Computed values

Task: estimate the DFT-PBEsol result for AuIn<sub>2</sub>SnBi in P3m1.
Answer: volume 27 Å³/atom